Calculated properties

formula, symmetry, case, theory, remark, isotropic ¹⁴N hfcc [MHz], ¹⁴N anisotropic hyperfine constant b (A∥ = a + 2b) [MHz], CQ(¹⁴N) [MHz], net spin within the atom's Voronoi cell [electrons]
wurtzite AlN, -, "substitutional Mo impurity at the Al site (Mo(Al)), charge +2, spin 1/2, about Cs symmetry, nucleus: N with 1 Mo at 1.91 Å and 3 Al at 1.94 to 1.97 Å, 1.91 Å from the atom with the most spin, mean of 2 alike", DD-PBE0 on HSE06 geometries, -, -1.66, 2.91, -0.76, 0.044
wurtzite GaN, No. 186, "Mn–F complex (Mn(Ga)–F(i)), charge +1, spin 1, about Cs symmetry, nucleus: N with 1 Mn at 1.90 Å and 3 Ga at 1.97 to 2.10 Å, 1.9 Å from the atom with the most spin, mean of 2 alike", DD-PBE0 on HSE06 geometries, may be spin-contaminated, -2.57, -4.01, 2.43, -0.153